triclinic Ti3Rh3Pt3Cu2Pd [P-1] by PET-OMat-S (machine-learned potential) => bulk modulus K 207 GPa
hexagonal Y3Pd2Ga3Ge [P-62m] by DFT-PBEsol => bulk modulus K 97 GPa